ordered Ga$_{1.5}$Al$_{0.5}$NP in P3m1, S$_\text{N}$ (next to 1 Al and 3 Ga), S doping level: 25% by r2SCAN -> theoretical energy of the lowest unoccupied state relative to the highest occupied state 0.000 eV
moissanite-6H (carborundum), P$_\text{Si}$ (site 1 of 3), P doping level: 5.56% by PBE -> theoretical energy of the lowest unoccupied state relative to the highest occupied state 0.000 eV
GeSi$_{5}$ in P$\bar{3}$m1, Bi$_\text{Ge}$, substitution level 1/8 by PBEsol -> theoretical energy of the lowest unoccupied state relative to the highest occupied state 0.000 eV
Sr$_{2}$TlAsI$_{2}$ in P$\bar{6}$m2, V$_\text{As}^{0}$, +0.75% biaxial strain in the (0001) plane of the ordered structure, 24-atom supercell by HSE06 -> theoretical energy of the lowest unoccupied state relative to the highest occupied state 0.200 eV, maximum spin magnetic moment on a single atom 0.015 Bohr magnetons
In$_{6}$P$_{3}$As$_{2}$Sb in P$\bar{4}$m2 by revTPSS -> theoretical energy of the lowest unoccupied state relative to the highest occupied state 0.000 eV
ordered In$_{0.8}$Ga$_{0.2}$As in Cm, V$_\text{In}^{0}$ (site 2 of 4), supercell of 30 atoms by PBEsol (remark: doubtful: the moment doesn't fit the electron count, so bands are partly filled on this k-mesh) -> theoretical energy of the lowest unoccupied state relative to the highest occupied state 0.000 eV
In2Ga3AlN6 in Cm, neutral Ga vacancy (site 3 of 3), 24-atom cell by PBEsol -> theoretical energy of the lowest unoccupied state relative to the highest occupied state 0.000 eV
ordered W$_{0.25}$Mo$_{0.75}$Te$_{2}$ in P$\bar{6}$m2, Sb$_\text{Te}$ (site 2 of 4), Sb doping level: 12.5% by PW91 -> theoretical energy of the lowest unoccupied state relative to the highest occupied state 0.000 eV
Na2H6SeSO10 in P1, no. 1, lead on the sodium site (site 1 of 2), 1/4 substitution by HSE06 -> theoretical energy of the lowest unoccupied state relative to the highest occupied state 2.596 eV, total spin moment m$_{s}$ of the cell 1 Bohr magnetons, maximum spin magnetic moment on a single atom 0.232 Bohr magnetons
YSc$_{5}$N$_{6}$ in C2/m, Li$_\text{i}^{0}$, supercell of 24 atoms by PBEsol -> theoretical energy of the lowest unoccupied state relative to the highest occupied state 0.000 eV
ordered Cd$_{0.2}$Hg$_{0.8}$S in Imm2, As$_\text{S}$ (next to 2 Cd and 2 Hg), As doping level: 20% by WC -> theoretical energy of the lowest unoccupied state relative to the highest occupied state 0.000 eV
ordered Ge$_{0.3}$Si$_{0.7}$ in C2, V$_\text{Ge}^{0}$ (site 2 of 2), supercell of 40 atoms by GFN1-xTB (tight binding) -> theoretical energy of the lowest unoccupied state relative to the highest occupied state 0.000 eV
shandite-type Co$_{3}$Sn$_{2}$S$_{2}$, V$_\text{S}^{0}$, supercell of 28 atoms by PBE -> theoretical energy of the lowest unoccupied state relative to the highest occupied state 0.000 eV
In$_{2}$B$_{2}$AsP$_{3}$ in Pm, Cd$_\text{In}$ (next to 4 P), Cd doping level: 12.5% by r2SCAN -> theoretical energy of the lowest unoccupied state relative to the highest occupied state 0.000 eV
chalcopyrite copper indium selenide by r2SCAN -> theoretical energy of the lowest unoccupied state relative to the highest occupied state 0.036 eV
ordered GaTe$_{0.5}$Se$_{0.5}$ in P$\bar{6}$m2, As$_\text{Se}$, As doping level: 25% by optB88-vdW -> theoretical energy of the lowest unoccupied state relative to the highest occupied state 0.000 eV
In4P2AsSb in P-42m, Te substituting for Sb, 1 in 4 by r2SCAN -> theoretical energy of the lowest unoccupied state relative to the highest occupied state 0.000 eV
Sn5SiGe6 in P31m, neutral Ge vacancy (site 1 of 3), 36-atom cell by revTPSS -> theoretical energy of the lowest unoccupied state relative to the highest occupied state 0.000 eV
In$_{4}$GaAlN$_{6}$ in P3m1, Sn$_\text{In}$ (site 1 of 4), Sn doping level: 6.25% by LDA -> theoretical energy of the lowest unoccupied state relative to the highest occupied state 0.000 eV
vanadium(IV) fluoride, 2D slab by HSE06 -> theoretical energy of the lowest unoccupied state relative to the highest occupied state 3.641 eV, maximum spin magnetic moment on a single atom 0.998 Bohr magnetons
ordered W$_{0.5}$Mo$_{0.5}$S$_{0.75}$Se$_{1.25}$ in P3m1, S$_\text{Mo}^{0}$ (next to 6 Se), supercell of 36 atoms by PBE+D3(BJ) -> theoretical energy of the lowest unoccupied state relative to the highest occupied state 0.000 eV
tetragonal TlS in I4/mcm, Sn substituting for Tl (10-fold site), 1 in 16 by LDA -> theoretical energy of the lowest unoccupied state relative to the highest occupied state 0.000 eV
InGa2AlSb4 in Pmm2 by PBEsol+D3(BJ) -> theoretical energy of the lowest unoccupied state relative to the highest occupied state 0.106 eV
gallium trifluoride in R$\bar{3}$c, S$_\text{F}$, S doping level: 16.7% by HSE06@PBE -> theoretical energy of the lowest unoccupied state relative to the highest occupied state 2.208 eV, total spin moment m$_{s}$ of the cell 1 Bohr magnetons, maximum spin magnetic moment on a single atom 0.489 Bohr magnetons
ordered Zn$_{0.5}$Hg$_{0.5}$S$_{0.5}$Te$_{0.5}$ in Pmm2 by r2SCAN -> theoretical energy of the lowest unoccupied state relative to the highest occupied state 0.176 eV
Ti3MnO8 in P63mc, Ta substituting for Ti, 1 in 6 by B3LYP -> theoretical energy of the lowest unoccupied state relative to the highest occupied state 2.868 eV, total spin moment m$_{s}$ of the cell 7 Bohr magnetons, maximum spin magnetic moment on a single atom 3.702 Bohr magnetons
ScInN2 in Pmn21, neutral Sc vacancy, 32-atom cell by HSEsol -> theoretical energy of the lowest unoccupied state relative to the highest occupied state 0.745 eV, total spin moment m$_{s}$ of the cell 3 Bohr magnetons, maximum spin magnetic moment on a single atom 0.702 Bohr magnetons
ordered In$_{0.25}$Ga$_{0.75}$Sb in P$\bar{4}$3m, Cd$_\text{In}$, substitution level 1/4 by r²SCAN+rVV10 -> theoretical energy of the lowest unoccupied state relative to the highest occupied state 0.000 eV
GeSi3 in R3, neutral Ge vacancy (site 2 of 3), 24-atom cell by PBEsol -> theoretical energy of the lowest unoccupied state relative to the highest occupied state 0.000 eV
ordered MoS$_{1.25}$Se$_{0.75}$ in P3m1, Bi$_\text{Se}$ (site 2 of 3), substitution level 1/9 by r²SCAN+D3(BJ)-ATM -> theoretical energy of the lowest unoccupied state relative to the highest occupied state 0.000 eV
TiSnSSe3 in P3m1 by PBE+D3(BJ) -> theoretical energy of the lowest unoccupied state relative to the highest occupied state 0.000 eV
Al$_{2}$NP in Cm, Si$_\text{P}$, 25% Si-doped, at a (10$\bar{1}$0) biaxial strain of -2.25% (ordered structure's axes) by PBEsol -> theoretical energy of the lowest unoccupied state relative to the highest occupied state 0.000 eV